Simulation summary

Calculations on the reaction O-H* + MoO2Cl2 → O-MoO2Cl* + HCl at a full inhibitor layer of dichlorodimethylsilane (bound by SiMe2Cl2 + H* → SiC2H6Cl* + HCl; 2.8 per nm²), less one molecule per cell, on amorphous SiO₂ surface with an OH density of 4.1 nm⁻² (10 Pa gas pressure, 1.45 nm² cell) with transition-state theory on optB88-vdW//r²SCAN+rVV10 (remark: not checked against measurements; one patch of a glass that a learned potential made; the slab has a lower form; with estimated vibrations) yield a log10 of the net rate per site in s⁻¹, ignoring competing reactions (250 °C) of -1.6, a log10 of the net rate per site in s⁻¹, ignoring competing reactions (400 °C) of -1.4 and a log10 of the net rate per site in s⁻¹, ignoring competing reactions (550 °C) of -1.2. Calculations on the reaction triazole → C2H2N3* + H* (by N-H scission; triazole = 1,2,4-triazole) on amorphous Al2O3 with 7.2 OH per nm² (1.11 nm² cell, gas at 10 Pa) with transition-state theory on HSE06-D3(BJ)//r²SCAN+rVV10 (remark: r2SCAN+rVV10 missed its lab check on sticking probabilities; includes a surface proton's move; one patch of a glass that a learned potential made; other bonds change too; the product can fall back, so it assumes a further step that takes 1 s; the slab has a lower form; with estimated vibrations) yield a log10 of the net rate per site in s⁻¹, ignoring competing reactions (150 °C) of -7.3, a log10 of the net rate per site in s⁻¹, ignoring competing reactions (250 °C) of -6.2, a log10 of the net rate per site in s⁻¹, ignoring competing reactions (350 °C) of -7.0 and a log10 of the net rate per site in s⁻¹, ignoring competing reactions (450 °C) of -8.0. Calculations on the reaction [C6H4S]H* + RuO4 → [C6H4S]ORuO2(OH)* at a full inhibitor layer of benzenethiol (bound by PhSH + NH2* → C6H5S* + NH3; 3.4 per nm²) on amorphous Si3N4 with 4.3 NH2 and 4.3 NH per nm² (1.16 nm² cell, gas at 10 Pa) with transition-state theory on optB88-vdW//r²SCAN+rVV10 (remark: not checked against measurements; its edge-sharing tetrahedra may be unusually reactive; one patch of a glass that a learned potential made; the slab has a lower form; with estimated vibrations) yield a log10 of the net rate per site in s⁻¹, ignoring competing reactions (150 °C) of -3.3, a log10 of the net rate per site in s⁻¹, ignoring competing reactions (250 °C) of -2.6 and a log10 of the net rate per site in s⁻¹, ignoring competing reactions (350 °C) of -2.2. Calculations on the reaction Ru(dmbd)(CO)3 → Ru(dmbd)(CO)2* + CO* (Ru(dmbd)(CO)3 = tricarbonyl(2,3-dimethylbutadiene)ruthenium) at a full inhibitor layer of 3-hexyne (bound by hexyne → C6H9* + ½ H2; 2.7 per nm²) on bare Cu(111) (1.48 nm² cell, gas at 10 Pa) with transition-state theory on rev-vdW-DF2//r²SCAN+rVV10 (remark: not checked against measurements; the product can fall back, so it assumes a further step that takes 1 s; with estimated vibrations) yield a log10 of the net rate per site in s⁻¹, ignoring competing reactions (150 °C) of -22.6, a log10 of the net rate per site in s⁻¹, ignoring competing reactions (250 °C) of -21.4 and a log10 of the net rate per site in s⁻¹, ignoring competing reactions (350 °C) of -20.6.